Computed values

According to r2SCAN, Sc3PtIn2 (space group Cmmm) has an interband imaginary permittivity ε″ at 3 eV of 13 and an interband imaginary permittivity ε″ at 5 eV of 11.
At the r2SCAN level, YRhPtSi2 (space group I-4m2) shows an interband imaginary permittivity ε″ at 0.5 eV of 50, an interband imaginary permittivity ε″ at 0.75 eV of 36, an interband imaginary permittivity ε″ at 1 eV of 28, an interband imaginary permittivity ε″ at 1.25 eV of 29, an interband imaginary permittivity ε″ at 1.5 eV of 25 and an interband imaginary permittivity ε″ at 2 eV of 15.
At the r2SCAN level, LaSc2 (space group P-3m1) shows an interband imaginary permittivity ε″ at 3 eV of 8.2 and an interband imaginary permittivity ε″ at 5 eV of 3.5.
According to r2SCAN+rVV10, PaPuSe4 (space group P4/mmm) has an interband imaginary permittivity ε″ at 3 eV of 6.7 and an interband imaginary permittivity ε″ at 5 eV of 6.7.
At the r2SCAN level, Cu2Si (space group Cm) shows an interband imaginary permittivity ε″ at 3 eV of 13 and an interband imaginary permittivity ε″ at 5 eV of 7.6.
According to r2SCAN, AgZn7Ga4 (space group P-3m1) has an interband imaginary permittivity ε″ at 3 eV of 10 and an interband imaginary permittivity ε″ at 5 eV of 1.9.
According to r2SCAN, W5RhIr4 (space group P4/mmm) has an interband imaginary permittivity ε″ at 0.5 eV of 14, an interband imaginary permittivity ε″ at 0.75 eV of 14, an interband imaginary permittivity ε″ at 1 eV of 24, an interband imaginary permittivity ε″ at 1.25 eV of 26, an interband imaginary permittivity ε″ at 1.5 eV of 30 and an interband imaginary permittivity ε″ at 2 eV of 31.
According to r2SCAN, Zr2CuP (space group Amm2) has an interband imaginary permittivity ε″ at 0.5 eV of 23, an interband imaginary permittivity ε″ at 0.75 eV of 23, an interband imaginary permittivity ε″ at 1 eV of 21, an interband imaginary permittivity ε″ at 1.25 eV of 15, an interband imaginary permittivity ε″ at 1.5 eV of 16 and an interband imaginary permittivity ε″ at 2 eV of 17.
At the r2SCAN level, Fr3ZnF6 (space group Fm-3m) shows an interband imaginary permittivity ε″ at 0.5 eV of 0.16, an interband imaginary permittivity ε″ at 0.75 eV of 0.00, an interband imaginary permittivity ε″ at 1 eV of 0.59, an interband imaginary permittivity ε″ at 1.25 eV of 1.1, an interband imaginary permittivity ε″ at 1.5 eV of 0.44 and an interband imaginary permittivity ε″ at 2 eV of 0.04.
According to r2SCAN, YSc2Au4In (space group R-3m) has an interband imaginary permittivity ε″ at 0.5 eV of 54, an interband imaginary permittivity ε″ at 0.75 eV of 53, an interband imaginary permittivity ε″ at 1 eV of 53, an interband imaginary permittivity ε″ at 1.25 eV of 39, an interband imaginary permittivity ε″ at 1.5 eV of 27 and an interband imaginary permittivity ε″ at 2 eV of 17.
According to r2SCAN, Ca2Rh2Zn3 (space group C2/m) has an interband imaginary permittivity ε″ at 0.5 eV of 100, an interband imaginary permittivity ε″ at 0.75 eV of 49, an interband imaginary permittivity ε″ at 1 eV of 24, an interband imaginary permittivity ε″ at 1.25 eV of 18, an interband imaginary permittivity ε″ at 1.5 eV of 16 and an interband imaginary permittivity ε″ at 2 eV of 12.
At the r2SCAN level, Pd3Au4Zn (space group C2/m) shows an interband imaginary permittivity ε″ at 0.5 eV of 91, an interband imaginary permittivity ε″ at 0.75 eV of 60, an interband imaginary permittivity ε″ at 1 eV of 38, an interband imaginary permittivity ε″ at 1.25 eV of 28, an interband imaginary permittivity ε″ at 1.5 eV of 23 and an interband imaginary permittivity ε″ at 2 eV of 16.
At the r2SCAN level, Mg3IrPt2In3 (space group P-62m) shows an interband imaginary permittivity ε″ at 0.5 eV of 78, an interband imaginary permittivity ε″ at 0.75 eV of 43, an interband imaginary permittivity ε″ at 1 eV of 31, an interband imaginary permittivity ε″ at 1.25 eV of 30, an interband imaginary permittivity ε″ at 1.5 eV of 28 and an interband imaginary permittivity ε″ at 2 eV of 14.
According to r2SCAN, CaGa3Ge (space group Cm) has an interband imaginary permittivity ε″ at 0.5 eV of 20, an interband imaginary permittivity ε″ at 0.75 eV of 25, an interband imaginary permittivity ε″ at 1 eV of 28, an interband imaginary permittivity ε″ at 1.25 eV of 31, an interband imaginary permittivity ε″ at 1.5 eV of 31 and an interband imaginary permittivity ε″ at 2 eV of 30.
At the r2SCAN level, SrCa6Mg6 (space group Immm) shows an interband imaginary permittivity ε″ at 0.5 eV of 78, an interband imaginary permittivity ε″ at 0.75 eV of 30, an interband imaginary permittivity ε″ at 1 eV of 18, an interband imaginary permittivity ε″ at 1.25 eV of 12, an interband imaginary permittivity ε″ at 1.5 eV of 7.0 and an interband imaginary permittivity ε″ at 2 eV of 4.3.
According to r2SCAN, Zr2V3W (space group R-3m) has an interband imaginary permittivity ε″ at 3 eV of 18 and an interband imaginary permittivity ε″ at 5 eV of 11.
At the r2SCAN level, V3Rh (space group Cmcm) shows an interband imaginary permittivity ε″ at 3 eV of 24 and an interband imaginary permittivity ε″ at 5 eV of 11.
According to r2SCAN, CrRh5Pd2 (space group I4/mmm) has an interband imaginary permittivity ε″ at 0.5 eV of 174, an interband imaginary permittivity ε″ at 0.75 eV of 102, an interband imaginary permittivity ε″ at 1 eV of 69, an interband imaginary permittivity ε″ at 1.25 eV of 54, an interband imaginary permittivity ε″ at 1.5 eV of 43 and an interband imaginary permittivity ε″ at 2 eV of 33.
At the r2SCAN level, Hf2Ni3Cu4 (space group C2/m) shows an interband imaginary permittivity ε″ at 0.5 eV of 105, an interband imaginary permittivity ε″ at 0.75 eV of 85, an interband imaginary permittivity ε″ at 1 eV of 60, an interband imaginary permittivity ε″ at 1.25 eV of 42, an interband imaginary permittivity ε″ at 1.5 eV of 32 and an interband imaginary permittivity ε″ at 2 eV of 19.
At the r2SCAN level, YMgSe2 (space group R3m) shows an interband imaginary permittivity ε″ at 3 eV of 3.2 and an interband imaginary permittivity ε″ at 5 eV of 7.2.
According to r2SCAN, Zr4AuInC2 (space group P-6m2) has an interband imaginary permittivity ε″ at 0.5 eV of 47, an interband imaginary permittivity ε″ at 0.75 eV of 38, an interband imaginary permittivity ε″ at 1 eV of 33, an interband imaginary permittivity ε″ at 1.25 eV of 21, an interband imaginary permittivity ε″ at 1.5 eV of 20 and an interband imaginary permittivity ε″ at 2 eV of 15.
According to r2SCAN+rVV10, SrMgBi2 (space group P4/nmm) has an interband imaginary permittivity ε″ at 3 eV of 14 and an interband imaginary permittivity ε″ at 5 eV of 7.3.
At the r2SCAN level, Mg4Ag5Ga2 (space group C2/m) shows an interband imaginary permittivity ε″ at 3 eV of 9.4 and an interband imaginary permittivity ε″ at 5 eV of 2.3.
At the r2SCAN level, Sc2HfIr5B2 (space group P4/mbm) shows an interband imaginary permittivity ε″ at 0.5 eV of 23, an interband imaginary permittivity ε″ at 0.75 eV of 19, an interband imaginary permittivity ε″ at 1 eV of 14, an interband imaginary permittivity ε″ at 1.25 eV of 19, an interband imaginary permittivity ε″ at 1.5 eV of 22 and an interband imaginary permittivity ε″ at 2 eV of 19.
At the r2SCAN+rVV10 level, Y4PTe2Se (space group P2/m) shows an interband imaginary permittivity ε″ at 3 eV of 4.4 and an interband imaginary permittivity ε″ at 5 eV of 9.3.
At the r2SCAN level, Fe2Pd (space group Fd-3m) shows an interband imaginary permittivity ε″ at 0.5 eV of 18, an interband imaginary permittivity ε″ at 0.75 eV of 18, an interband imaginary permittivity ε″ at 1 eV of 22, an interband imaginary permittivity ε″ at 1.25 eV of 23, an interband imaginary permittivity ε″ at 1.5 eV of 24 and an interband imaginary permittivity ε″ at 2 eV of 20.
According to r2SCAN, Ta2NiB3 (space group Fmmm) has an interband imaginary permittivity ε″ at 0.5 eV of 78, an interband imaginary permittivity ε″ at 0.75 eV of 44, an interband imaginary permittivity ε″ at 1 eV of 29, an interband imaginary permittivity ε″ at 1.25 eV of 21, an interband imaginary permittivity ε″ at 1.5 eV of 23 and an interband imaginary permittivity ε″ at 2 eV of 18.
According to r2SCAN, YRuAl (space group Pnma) has an interband imaginary permittivity ε″ at 3 eV of 12 and an interband imaginary permittivity ε″ at 5 eV of 6.6.
According to r2SCAN, TiVW (space group P4/nmm) has an interband imaginary permittivity ε″ at 3 eV of 18 and an interband imaginary permittivity ε″ at 5 eV of 16.
According to r2SCAN, U5Re3C8 (space group P4/mbm) has an interband imaginary permittivity ε″ at 0.5 eV of 60, an interband imaginary permittivity ε″ at 0.75 eV of 42, an interband imaginary permittivity ε″ at 1 eV of 34, an interband imaginary permittivity ε″ at 1.25 eV of 28, an interband imaginary permittivity ε″ at 1.5 eV of 25 and an interband imaginary permittivity ε″ at 2 eV of 19.
According to r2SCAN, BaNi2In2 (space group P4/nmm) has an interband imaginary permittivity ε″ at 3 eV of 7.7 and an interband imaginary permittivity ε″ at 5 eV of 4.7.
At the r2SCAN level, CaRu2Si2 (space group I4/mmm) shows an interband imaginary permittivity ε″ at 3 eV of 9.7 and an interband imaginary permittivity ε″ at 5 eV of 8.6.